Relaxed structures from a DFT study of these cases:
- a Si dangling bond (backed by two Si and one Ge) with N in place of the Si near the interface of HfO2/SiO2 on Si0.5Ge0.5(001) strained to Si
- a Si dangling bond (backed by two Si and one Ge) near the interface of HfO2/SiO2 on Si0.5Ge0.5(001) strained to Si

They can include metastable forms and reference structures, such as a clean host or a free molecule. Learned potentials proposed many of the starting structures, and made any amorphous part.

A periodic cell (Ge40H3Hf33NO130Si81, charge -2), relaxed in r2SCAN:
288
Lattice="10.8885 0 0 0 10.8885 0 1.0953 -0.3708 38.3968" pbc="T T T"
O 8.317 8.098 0.021
Si 9.464 9.248 0.149
Si 4.035 3.837 0.172
Si 4.036 9.413 0.24
Si 1.598 1.72 0.275
Si 1.972 7.033 0.255
Si 7.482 1.784 0.441
Si 9.114 3.591 0.445
Si 7.214 6.951 0.353
Si 0.203 8.085 1.449
Si 2.828 0.068 1.501
Ge 5.606 8.205 1.543
Si 8.478 0.017 1.576
Si 5.642 2.724 1.554
Si 3.026 5.464 1.586
Ge 0.076 2.776 1.681
Si 8.306 5.39 1.685
Si 4.248 1.354 2.922
Si 9.76 6.765 2.949
Ge 1.536 9.496 2.898
Ge 1.554 4.172 2.994
Ge 4.32 6.815 3.042
Ge 7.024 9.577 2.959
Ge 9.752 1.294 3.116
Ge 6.927 4.067 3.075
Si 2.915 2.718 4.325
Si 8.386 8.14 4.316
Si 5.584 -0.001 4.351
Si 8.355 2.708 4.429
Si 0.17 5.467 4.423
Si 2.921 8.201 4.366
Ge 5.633 5.459 4.516
Ge 0.252 10.816 4.471
Ge 6.966 1.341 5.775
Ge 1.615 1.384 5.826
Ge 4.187 4.065 5.822
Si 9.721 4.068 5.803
Ge 1.571 6.827 5.773
Si 4.28 9.521 5.783
Ge 9.671 9.477 5.812
Ge 7.069 6.847 5.85
Si 2.98 0.003 7.201
Si 8.329 -0.005 7.183
Ge 5.621 2.728 7.22
Si 11.052 2.707 7.21
Si 8.4 5.417 7.221
Si 2.897 5.481 7.215
Ge 11.083 8.147 7.236
Si 5.605 8.159 7.216
Si 9.675 1.334 8.571
Ge 1.55 4.098 8.593
Si 4.281 6.761 8.627
Ge 1.614 9.538 8.603
Ge 6.99 9.524 8.603
Ge 4.268 1.375 8.667
Ge 7.005 4.098 8.652
Ge 9.699 6.786 8.66
Si 11.018 -0.044 9.918
Si 8.326 2.649 10.011
Si 2.95 2.817 10.03
Si 2.973 8.15 10.003
Si 8.336 8.17 10.027
Ge 5.663 0.014 10.077
Si 5.598 5.409 10.082
Ge 11.083 5.427 10.084
Ge 1.507 1.377 11.203
Ge 9.608 4.054 11.416
Si 9.71 9.516 11.367
Ge 1.626 6.825 11.452
Ge 6.938 6.852 11.451
Ge 4.293 9.501 11.461
Ge 7.044 1.335 11.569
Si 4.324 4.027 11.573
Si 2.823 0.062 12.611
Ge 11.06 2.657 12.713
Si 8.251 5.431 12.82
Si 11.006 8.141 12.757
Si 3.054 5.556 12.889
Si 8.387 10.728 12.885
Ge 5.77 8.333 13.024
Si 5.537 2.508 13.064
Ge 1.625 4.057 14.011
Ge 1.463 9.615 13.991
Si 9.676 6.772 14.139
Ge 9.688 1.306 14.204
Ge 6.883 4.101 14.319
Si 4.094 0.92 14.382
Ge 4.227 7.063 14.419
Ge 7.036 9.803 14.652
Si 10.912 5.188 15.304
Si 2.639 2.437 15.389
Si 3.246 9.091 15.434
N 4.251 10.43 15.359
Si 0.46 0.242 15.503
Si 8.672 3.003 15.459
Si 5.844 5.856 15.623
Si 8.274 7.905 15.7
O 9.822 4.093 15.943
O 1.423 1.488 15.966
O 7.089 6.818 16.054
H 0.753 5.849 16.413
O 3.116 3.278 16.72
O 8.179 2.24 16.831
O 2.529 8.819 16.937
O 11.161 10.31 16.929
O 5.169 5.454 17.066
O 8.984 8.068 17.219
Si 1.307 9.416 17.816
Si 2.642 3.377 18.249
Si 7.898 2.744 18.323
O 6.515 3.582 18.304
O 10.086 5.913 18.335
O 1.118 3.973 18.389
Si 5.341 4.681 18.445
Si 9.854 7.514 18.456
O 11.297 8.246 18.51
O 9.272 3.473 18.843
O 2.734 1.916 18.922
Si 10.557 4.49 18.944
O 3.856 4.227 18.953
O 1.948 10.273 19.052
O 7.516 1.516 19.292
O 5.943 5.615 19.643
Si 2.094 0.777 19.839
O 9.079 7.762 19.923
O 0.606 1.334 20.233
O 6.713 10.091 20.309
O 10.783 4.724 20.535
Si 7.58 0.567 20.568
O 9.17 0.263 20.794
Si 6.408 5.193 21.127
O 2.953 0.594 21.207
Si 10.433 1.053 21.382
O 7.859 4.552 21.418
Si 9.243 7.994 21.513
Hf 6.04 8.799 21.6
O 5.319 4.15 21.775
O 6.396 6.658 21.857
O 10.39 8.963 21.938
O 7.113 1.23 21.966
O 3.293 5.767 21.996
Hf 9.763 4.479 22.118
O 10.062 2.426 22.248
O 4.189 8.244 22.238
O 7.889 8.558 22.345
O 9.367 6.587 22.389
O 2.87 3.159 22.503
Si 3.922 4.37 22.518
O 1.587 7.705 22.482
O 11.098 0.297 22.662
Si 3.051 7.192 22.7
O 5.46 10.264 22.89
Hf 3.167 1.044 23.1
Hf 0.729 9.247 23.448
O 11.324 4.826 23.47
Hf 7.62 6.632 23.634
O 2.626 9.965 23.619
Hf 6.615 0.857 23.841
O 4.934 1.955 23.894
O 1.622 1.825 24.073
O 3.877 4.601 24.181
O 6.504 5.008 24.151
Hf 10.467 1.553 24.274
O 8.441 1.987 24.338
O 8.892 4.876 24.28
O 3.38 7.206 24.377
O 5.922 7.612 24.381
Hf 4.486 9.192 24.433
Hf 1.877 3.838 24.494
Hf 10.463 6.043 25.047
O 11.496 7.84 24.987
O 8.76 7.46 25.102
O 10.667 10.612 25.057
O 6.254 10.153 25.212
Hf 7.541 3.613 25.334
Hf 5.078 5.929 25.31
O 3.751 0.346 25.39
O 11.027 3.084 25.585
O 1.411 5.491 25.791
O 6.609 1.679 25.865
Hf 4.571 2.203 26.027
O 2.747 3.022 26.228
O 5.624 4.018 26.267
Hf 2.192 7.326 26.329
O 3.751 8.778 26.347
O 6.733 6.28 26.656
O 3.793 6.029 26.834
O 8.637 9.777 26.843
O 9.821 6.005 26.927
Hf 6.849 -0.233 27.07
Hf 8.332 7.592 27.095
Hf 10.557 10.425 27.106
O 1.49 0.781 27.174
O 8.031 3.763 27.23
O 1.317 9.127 27.192
Hf 3.061 10.48 27.22
O 9.959 1.457 27.358
Hf 0.974 2.721 27.473
O 4.73 0.905 27.677
O 6.528 8.827 27.878
Hf 6.543 4.92 28.214
O 10.008 7.953 28.338
O 1.979 6.912 28.394
O 7.302 1.141 28.511
O 10.424 3.92 28.522
O 2.27 3.801 28.641
Hf 8.911 2.501 28.697
O 4.933 3.689 28.796
Hf 3.415 5.478 28.815
O 8.058 6.175 28.872
Hf 9.99 5.862 29.066
O 5.258 6.4 29.171
O 2.806 9.726 29.192
O 10.654 10.34 29.195
Hf 0.867 8.517 29.299
Hf 5.63 1.887 29.52
O 0.958 1.873 29.669
O 7.332 3.472 29.725
Hf 5.798 8.337 29.705
O 5.447 10.496 29.985
O 3.76 1.513 30.212
O 11.1 6.94 30.432
Hf 2.391 2.977 30.517
O 9.313 1.884 30.592
O 2.936 5.12 30.702
O 7.413 8.205 30.686
Hf 3.642 10.37 30.842
Hf 10.933 0.494 30.904
O 9.569 4.668 31.055
O 4.438 8.476 31.207
O 0.945 9.362 31.21
O 5.879 2.512 31.559
Hf 7.96 3.245 31.715
O 1.978 0.856 31.918
O 1.086 3.688 31.969
Si 10.606 4.501 32.274
Si 7.741 8.401 32.255
O 3.531 3.382 32.388
O 7.105 4.931 32.392
O 9.202 7.839 32.515
Hf 11.195 7.871 32.469
O 9.91 0.095 32.593
O 2.422 7.214 32.578
O 7.494 9.95 32.624
Si 4.862 2.604 32.837
Hf 2.541 5.184 32.781
O 7.832 1.7 32.935
O 11.264 5.812 32.938
O 3.241 9.837 33.016
O 6.532 7.59 33.073
Si 8.437 0.245 33.239
O 4.291 1.115 33.191
Si 2.777 0.475 33.308
O 4.755 5.945 33.254
Hf 4.083 7.951 33.281
O 9.787 3.578 33.367
Si 6.405 5.936 33.412
O 5.464 3.319 34.171
O 11.212 8.722 34.255
O 1.948 0.773 34.621
O 2.475 5.196 34.736
O 7.211 5.836 34.823
O 8.287 0.063 34.858
Si 10.006 3.426 35.038
O 3.445 7.609 35.131
O 11.532 2.872 35.368
O 3.507 2.535 35.627
O 8.801 2.505 35.553
O 9.669 4.912 35.557
O 9.281 7.46 35.552
Si 5.135 2.792 35.705
Si 10.778 8.133 35.693
O 6.214 1.556 35.814
Si 1.979 1.945 35.759
Si 8.516 6.05 35.789
Si 2.47 6.444 35.768
Si 7.827 1.235 35.877
O 11.846 6.965 36.022
O 10.845 9.201 36.939
O 5.47 3.783 36.951
O 1.891 1.24 37.206
O 2.886 5.874 37.225
O 7.91 5.947 37.284
O 8.162 0.775 37.37
H 5.732 9.589 37.388
H 10.664 3.619 37.493
O 4.016 7.919 38.199
O 3.944 2.354 38.369

A periodic cell (Ge40H3Hf33NO130Si81, charge -1, net moment 1 μB), relaxed in r2SCAN:
288
Lattice="10.8885 0 0 0 10.8885 0 1.0953 -0.3708 38.3968" pbc="T T T"
O 8.323 8.12 0.032
Si 9.471 9.27 0.139
Si 4.044 3.858 0.162
Si 1.981 7.054 0.247
Si 4.047 9.434 0.231
Si 1.607 1.737 0.275
Si 7.223 6.968 0.349
Si 7.496 1.809 0.432
Si 9.13 3.617 0.437
Si 0.215 8.111 1.44
Si 2.846 0.09 1.498
Si 5.658 2.753 1.543
Ge 5.614 8.226 1.536
Si 8.491 0.044 1.57
Si 3.039 5.488 1.577
Ge 0.087 2.8 1.678
Si 8.322 5.413 1.681
Si 4.269 1.383 2.912
Si 9.775 6.794 2.94
Ge 1.552 9.517 2.891
Ge 7.032 9.606 2.945
Ge 1.568 4.198 2.983
Ge 4.331 6.837 3.033
Ge 9.766 1.319 3.112
Ge 6.942 4.091 3.068
Si 5.605 0.033 4.348
Si 2.934 2.747 4.31
Si 8.4 8.177 4.299
Si 8.372 2.736 4.422
Si 0.189 5.498 4.411
Si 2.936 8.222 4.36
Ge 5.65 5.487 4.505
Ge 0.273 10.843 4.46
Ge 1.637 1.414 5.81
Ge 6.998 1.365 5.776
Ge 4.208 4.089 5.809
Si 9.74 4.104 5.789
Ge 1.586 6.85 5.773
Ge 7.082 6.887 5.828
Ge 9.688 9.509 5.8
Si 4.292 9.556 5.769
Si 2.982 0.022 7.192
Si 8.378 0.035 7.192
Ge 5.636 2.743 7.205
Si 11.08 2.743 7.185
Si 2.922 5.504 7.206
Si 8.415 5.462 7.192
Si 5.633 8.213 7.194
Ge 11.087 8.173 7.225
Ge 4.292 1.374 8.646
Si 9.735 1.382 8.58
Ge 1.576 4.112 8.582
Ge 7.025 4.138 8.605
Si 4.296 6.829 8.587
Ge 1.594 9.571 8.601
Ge 7.034 9.558 8.595
Ge 9.706 6.816 8.657
Si 11.06 0.008 9.976
Si 8.377 2.729 9.967
Si 2.967 2.801 10
Si 5.628 5.482 10.001
Si 2.962 8.183 9.976
Si 8.366 8.215 10.042
Ge 5.704 0.036 10.067
Ge 11.103 5.452 10.055
Ge 1.608 1.364 11.295
Si 4.332 4.118 11.423
Ge 9.658 4.094 11.423
Ge 6.976 6.848 11.428
Ge 1.605 6.862 11.431
Ge 4.302 9.518 11.419
Si 9.722 9.565 11.42
Ge 7.079 1.438 11.495
Si 3.028 0.112 12.727
Ge 11.083 2.658 12.717
Si 2.981 5.475 12.787
Si 8.34 5.515 12.826
Si 11.066 8.209 12.795
Si 8.384 -0.023 12.875
Si 5.631 2.76 12.877
Ge 5.644 8.21 12.956
Ge 1.644 4.012 14.048
Ge 1.639 9.614 14.037
Si 9.685 6.899 14.195
Si 4.561 1.145 14.261
Ge 9.771 1.311 14.254
Ge 6.995 4.156 14.284
Ge 4.167 6.84 14.363
Ge 6.852 9.796 14.431
N 5.606 0.076 15.01
Si 10.939 5.241 15.332
Si 2.818 2.394 15.395
Si 0.575 0.203 15.502
Si 8.721 3.015 15.473
Si 5.848 5.794 15.62
Si 3.118 8.63 15.588
Si 8.158 8.003 15.78
O 1.66 1.35 15.928
O 9.846 4.136 15.944
O 6.99 6.887 16.021
H 0.779 5.88 16.452
O 3.124 3.284 16.74
O 8.177 2.277 16.826
O 11.169 10.296 16.919
O 2.292 8.502 17.038
O 5.186 5.402 17.062
O 8.844 8.097 17.3
Si 1.201 9.364 17.889
Si 7.886 2.735 18.337
Si 2.613 3.388 18.263
O 6.482 3.54 18.338
O 10.038 5.946 18.343
O 1.089 4.002 18.379
Si 5.326 4.658 18.468
Si 9.715 7.525 18.541
O 11.101 8.344 18.661
O 9.251 3.492 18.838
O 2.681 1.921 18.923
O 3.828 4.237 18.965
Si 10.527 4.518 18.956
O 1.982 10.257 19.001
O 7.54 1.476 19.273
O 5.935 5.607 19.643
Si 2.071 0.755 19.832
O 8.923 7.716 19.988
O 11.449 1.256 20.204
O 6.682 10.073 20.315
O 10.757 4.747 20.54
Si 7.549 0.549 20.574
O 9.13 0.23 20.828
Si 6.4 5.186 21.135
O 2.926 0.572 21.194
Si 10.406 1.021 21.385
O 7.847 4.532 21.405
Si 9.186 7.983 21.565
Hf 6.018 8.786 21.623
O 5.304 4.146 21.771
O 6.397 6.65 21.863
O 10.367 8.936 21.921
O 7.061 1.234 21.952
O 3.269 5.749 21.994
Hf 9.74 4.464 22.132
O 10.056 2.411 22.229
O 4.171 8.222 22.232
O 9.332 6.574 22.426
O 7.857 8.567 22.411
O 2.86 3.137 22.492
Si 3.904 4.354 22.516
O 1.569 7.691 22.472
O 11.078 0.273 22.662
Si 3.03 7.174 22.7
O 5.416 10.261 22.893
Hf 3.151 1.023 23.096
Hf 0.707 9.224 23.444
O 11.304 4.807 23.471
O 2.601 9.946 23.615
Hf 7.591 6.621 23.671
Hf 6.59 0.844 23.838
O 4.907 1.942 23.9
O 1.607 1.807 24.064
O 3.855 4.585 24.177
O 6.481 4.988 24.154
Hf 10.451 1.533 24.278
O 8.423 1.967 24.326
O 8.872 4.854 24.288
O 3.355 7.191 24.377
O 5.89 7.596 24.393
Hf 4.458 9.18 24.444
Hf 1.858 3.821 24.495
O 11.476 7.821 24.983
Hf 10.441 6.025 25.055
O 8.745 7.446 25.121
O 10.649 10.595 25.058
O 6.236 10.14 25.208
Hf 7.519 3.593 25.338
Hf 5.05 5.906 25.316
O 3.731 0.323 25.388
O 11.013 3.063 25.584
O 1.391 5.471 25.791
O 6.592 1.662 25.859
Hf 4.553 2.185 26.033
O 2.731 3.003 26.225
O 5.601 3.997 26.268
Hf 2.169 7.308 26.332
O 3.728 8.761 26.352
O 6.717 6.259 26.655
O 3.77 6.013 26.837
O 8.619 9.762 26.848
O 9.808 5.989 26.936
Hf 6.836 -0.25 27.069
Hf 8.314 7.576 27.11
Hf 10.539 10.411 27.111
O 1.473 0.766 27.175
O 8.012 3.746 27.232
O 1.296 9.111 27.193
Hf 3.038 10.463 27.225
O 9.942 1.443 27.358
Hf 0.958 2.707 27.48
O 4.707 0.887 27.675
O 6.506 8.814 27.877
Hf 6.527 4.905 28.22
O 9.988 7.939 28.347
O 1.959 6.896 28.396
O 7.281 1.127 28.508
O 10.408 3.904 28.524
O 2.257 3.787 28.643
Hf 8.895 2.486 28.7
O 4.92 3.669 28.797
Hf 3.397 5.467 28.821
O 8.042 6.161 28.877
Hf 9.975 5.846 29.075
O 5.242 6.386 29.172
O 2.79 9.711 29.191
O 10.638 10.327 29.198
Hf 0.85 8.504 29.302
Hf 5.616 1.872 29.528
O 0.946 1.86 29.671
O 7.319 3.46 29.728
Hf 5.784 8.325 29.71
O 5.429 10.482 29.987
O 3.746 1.499 30.218
O 11.087 6.929 30.437
Hf 2.379 2.965 30.522
O 9.298 1.871 30.594
O 2.921 5.109 30.706
O 7.401 8.202 30.687
Hf 3.623 10.356 30.843
Hf 10.92 0.483 30.908
O 9.559 4.657 31.057
O 4.422 8.463 31.208
O 0.939 9.353 31.21
O 5.87 2.498 31.561
Hf 7.949 3.236 31.719
O 1.967 0.848 31.924
O 1.076 3.678 31.974
Si 10.597 4.493 32.276
Si 7.732 8.396 32.257
O 3.523 3.374 32.392
O 7.097 4.921 32.397
O 9.193 7.833 32.519
Hf 11.186 7.861 32.469
O 9.901 0.087 32.599
O 2.414 7.204 32.582
O 7.485 9.943 32.633
Si 4.853 2.594 32.839
Hf 2.533 5.176 32.787
O 7.824 1.695 32.944
O 11.255 5.803 32.942
O 3.232 9.83 33.018
O 6.522 7.583 33.073
Si 8.428 0.238 33.245
O 4.282 1.109 33.202
Si 2.768 0.468 33.314
O 4.747 5.936 33.263
Hf 4.077 7.944 33.281
O 9.778 3.572 33.371
Si 6.397 5.93 33.415
O 5.461 3.314 34.169
O 11.213 8.717 34.254
O 1.945 0.769 34.631
O 2.463 5.194 34.744
O 7.208 5.835 34.827
O 8.281 0.06 34.867
Si 10.002 3.426 35.039
O 3.438 7.61 35.133
O 11.527 2.87 35.376
O 3.504 2.538 35.636
O 8.799 2.507 35.563
O 9.667 4.913 35.561
O 9.279 7.464 35.558
Si 5.132 2.794 35.702
Si 10.777 8.137 35.692
O 6.211 1.559 35.827
Si 1.977 1.947 35.76
Si 8.515 6.052 35.787
Si 2.464 6.448 35.768
Si 7.824 1.238 35.879
O 11.842 6.971 36.039
O 5.471 3.795 36.944
O 10.845 9.215 36.933
O 1.894 1.249 37.216
O 2.89 5.885 37.228
O 7.915 5.957 37.289
O 8.164 0.782 37.377
H 5.746 9.611 37.382
H 10.693 3.656 37.494
O 4.025 7.942 38.196
O 3.953 2.373 38.381

A periodic cell (Ge40H3Hf33NO130Si81, charge +1, net moment 1 μB), relaxed in r2SCAN:
288
Lattice="10.8885 0 0 0 10.8885 0 1.0953 -0.3708 38.3968" pbc="T T T"
O 2.817 2.738 0.034
O 8.282 8.116 0.079
Si 9.437 9.257 0.136
Si 4.009 3.846 0.161
Si 1.938 7.029 0.231
Si 4 9.426 0.222
Si 1.563 1.727 0.261
Si 7.186 6.95 0.336
Si 7.457 1.792 0.419
Si 9.089 3.606 0.433
Si 0.171 8.085 1.444
Si 2.795 0.077 1.498
Si 5.614 2.726 1.549
Ge 5.568 8.209 1.525
Si 8.439 0.027 1.575
Si 2.989 5.469 1.585
Ge 10.925 2.779 1.678
Si 8.273 5.392 1.686
Si 4.213 1.361 2.912
Si 9.723 6.773 2.938
Ge 1.5 9.501 2.882
Ge 6.971 9.584 2.941
Ge 1.511 4.178 2.98
Ge 4.278 6.831 3.022
Ge 9.709 1.307 3.107
Ge 6.888 4.073 3.065
Si 2.871 2.721 4.314
Si 8.337 8.15 4.3
Si 5.534 -0.001 4.355
Si 8.314 2.72 4.435
Si 11.011 5.467 4.417
Si 2.882 8.212 4.368
Ge 5.588 5.469 4.502
Ge 0.212 10.822 4.459
Ge 6.928 1.334 5.758
Ge 1.563 1.392 5.813
Ge 4.145 4.072 5.797
Si 9.675 4.082 5.806
Ge 1.528 6.827 5.752
Ge 7.018 6.856 5.83
Si 4.222 9.533 5.799
Ge 9.625 9.487 5.786
Si 2.893 0.005 7.22
Si 8.3 0.004 7.184
Ge 5.57 2.717 7.195
Si 11.008 2.713 7.208
Si 8.343 5.434 7.218
Si 2.852 5.482 7.202
Ge 11.025 8.146 7.213
Si 5.565 8.165 7.215
Si 9.634 1.349 8.579
Ge 4.214 1.378 8.643
Ge 1.506 4.106 8.579
Ge 6.946 4.091 8.613
Si 4.225 6.769 8.604
Ge 1.492 9.543 8.617
Ge 6.971 9.521 8.589
Ge 9.66 6.795 8.65
Ge 5.627 0.013 10.043
Si 10.913 -0.037 9.993
Si 8.294 2.691 9.997
Si 2.899 2.82 10.018
Si 5.534 5.386 10.039
Si 2.877 8.141 9.967
Si 8.316 8.183 10.044
Ge 11.035 5.427 10.082
Ge 1.469 1.383 11.2
Ge 9.584 4.059 11.435
Ge 6.952 6.756 11.364
Ge 4.231 9.486 11.366
Ge 6.973 1.389 11.507
Si 4.247 4.059 11.55
Ge 1.549 6.837 11.451
Si 9.587 9.531 11.501
Si 2.843 0.081 12.573
Ge 11.01 2.624 12.733
Ge 5.608 8.118 12.827
Si 11.003 8.178 12.822
Si 8.238 5.44 12.856
Si 2.936 5.524 12.888
Si 8.189 -0.053 12.976
Si 5.543 2.6 13.002
Ge 1.562 9.646 13.996
Ge 1.568 4.013 14.05
Si 9.622 6.837 14.177
Si 4.223 0.952 14.257
Ge 9.669 1.273 14.256
Ge 6.895 4.083 14.35
Ge 4.205 6.949 14.401
Ge 6.646 9.56 14.498
N 4.765 10.274 14.988
Si 3.448 9.087 15.347
Si 2.688 2.398 15.414
Si 10.878 5.214 15.356
Si 0.492 0.2 15.512
Si 8.673 2.976 15.525
Si 5.809 5.779 15.69
Si 8.181 7.876 15.842
O 1.482 1.424 15.933
O 9.789 4.109 15.947
O 7.06 6.735 16.133
H 0.759 5.88 16.426
O 3.142 3.237 16.727
O 8.182 2.187 16.858
O 2.745 9.052 16.865
O 11.217 10.259 16.908
O 5.074 5.431 17.09
O 8.992 8.07 17.253
Si 1.423 9.418 17.793
O 6.522 3.595 18.196
Si 2.64 3.33 18.273
O 10.119 5.894 18.292
O 0.549 8.151 18.329
Si 7.89 2.74 18.357
O 1.12 3.941 18.351
Si 5.331 4.651 18.48
Si 9.95 7.496 18.462
O 9.277 3.474 18.806
O 2.722 1.846 18.878
O 3.856 4.166 18.974
Si 10.571 4.475 18.96
O 1.978 10.233 19.067
O 7.463 1.547 19.327
O 5.962 5.581 19.638
Si 2.112 0.747 19.879
O 9.216 7.794 19.9
O 0.621 1.299 20.23
O 6.711 10.096 20.308
O 10.807 4.722 20.526
Si 7.578 0.566 20.597
O 9.179 0.284 20.751
Si 6.441 5.199 21.144
O 2.986 0.586 21.218
Si 10.436 1.052 21.39
O 7.895 4.55 21.384
Si 9.301 8.015 21.515
Hf 6.056 8.823 21.648
O 5.349 4.159 21.777
O 6.441 6.678 21.83
O 10.452 8.985 21.912
O 7.139 1.225 21.994
O 3.322 5.772 21.989
Hf 9.788 4.485 22.145
O 10.077 2.438 22.229
O 4.202 8.25 22.189
O 7.942 8.581 22.319
O 9.397 6.597 22.358
O 2.912 3.157 22.502
Si 3.951 4.379 22.527
O 1.608 7.704 22.489
O 11.088 0.303 22.673
Si 3.077 7.201 22.693
O 5.454 10.297 22.912
Hf 3.209 1.054 23.133
O 11.357 4.831 23.463
Hf 0.758 9.253 23.462
Hf 7.658 6.661 23.634
O 2.647 9.97 23.621
Hf 6.636 0.869 23.881
O 4.963 1.982 23.922
O 1.645 1.83 24.066
O 6.539 5.04 24.137
O 3.901 4.621 24.181
Hf 10.489 1.558 24.291
O 8.464 2.002 24.34
O 8.925 4.887 24.252
O 5.953 7.646 24.341
O 3.419 7.229 24.369
Hf 1.907 3.845 24.501
Hf 4.499 9.212 24.457
O 11.523 7.843 24.991
Hf 10.494 6.045 25.058
O 8.795 7.469 25.098
O 10.694 10.617 25.063
O 6.275 10.165 25.229
Hf 7.565 3.631 25.333
Hf 5.107 5.952 25.3
O 3.771 0.361 25.385
O 11.052 3.1 25.583
O 1.443 5.497 25.791
O 6.64 1.692 25.884
Hf 4.603 2.224 26.06
O 2.773 3.027 26.227
O 5.652 4.038 26.244
Hf 2.218 7.333 26.337
O 3.776 8.791 26.358
O 6.756 6.295 26.643
O 3.824 6.041 26.829
O 8.659 9.781 26.846
O 9.841 6.005 26.927
Hf 6.876 -0.234 27.093
Hf 8.356 7.6 27.099
Hf 10.577 10.434 27.114
O 1.508 0.791 27.175
O 8.053 3.773 27.228
O 1.337 9.134 27.195
Hf 3.074 10.491 27.23
O 9.975 1.468 27.355
Hf 0.988 2.729 27.478
O 4.747 0.9 27.683
O 6.554 8.824 27.885
Hf 6.561 4.929 28.205
O 10.03 7.953 28.34
O 1.997 6.912 28.395
O 7.321 1.142 28.525
O 10.441 3.926 28.529
O 2.291 3.798 28.644
Hf 8.928 2.509 28.7
O 4.956 3.669 28.753
Hf 3.429 5.478 28.808
O 8.074 6.184 28.865
Hf 10.004 5.867 29.071
O 5.275 6.391 29.171
O 2.819 9.731 29.193
O 10.668 10.343 29.198
Hf 0.885 8.522 29.302
Hf 5.647 1.891 29.524
O 0.967 1.876 29.672
O 7.341 3.479 29.725
Hf 5.815 8.33 29.709
O 5.46 10.487 29.982
O 3.778 1.516 30.222
O 11.113 6.948 30.442
Hf 2.401 2.974 30.52
O 9.321 1.892 30.599
O 2.959 5.12 30.701
O 7.426 8.198 30.694
Hf 3.659 10.37 30.84
Hf 10.941 0.499 30.907
O 9.572 4.677 31.06
O 4.45 8.473 31.214
O 0.958 9.37 31.214
O 5.889 2.518 31.565
Hf 7.968 3.25 31.712
O 1.989 0.867 31.923
O 1.094 3.703 31.967
Si 10.614 4.513 32.273
Si 7.747 8.408 32.262
O 3.534 3.386 32.398
O 7.113 4.933 32.401
O 9.206 7.849 32.54
Hf 11.197 7.877 32.459
O 9.918 0.098 32.6
O 2.427 7.224 32.584
O 7.495 9.958 32.626
Si 4.867 2.611 32.836
Hf 2.548 5.194 32.767
O 11.268 5.822 32.947
O 7.842 1.714 32.955
O 3.256 9.845 33.022
O 6.535 7.596 33.083
Si 8.442 0.251 33.234
O 4.3 1.129 33.221
Si 2.788 0.482 33.308
O 4.756 5.949 33.259
Hf 4.092 7.959 33.273
O 9.798 3.585 33.372
Si 6.405 5.943 33.407
O 5.462 3.332 34.178
O 11.226 8.72 34.265
O 1.954 0.778 34.625
O 2.465 5.192 34.736
O 7.207 5.838 34.829
O 8.29 0.064 34.861
Si 10.007 3.432 35.029
O 3.452 7.61 35.144
O 11.527 2.879 35.394
O 8.811 2.512 35.579
O 9.671 4.911 35.576
O 9.284 7.462 35.585
Si 1.974 1.952 35.747
O 3.505 2.537 35.669
Si 5.13 2.797 35.694
Si 2.471 6.447 35.749
Si 10.784 8.13 35.687
O 6.214 1.57 35.834
Si 8.516 6.048 35.775
Si 7.827 1.243 35.858
O 11.856 6.979 36.066
O 5.452 3.782 36.966
O 10.825 9.204 36.95
O 1.87 1.247 37.211
O 2.885 5.863 37.221
O 7.904 5.943 37.284
O 8.145 0.775 37.369
H 5.695 9.607 37.377
H 10.669 3.665 37.507
O 3.972 7.934 38.227
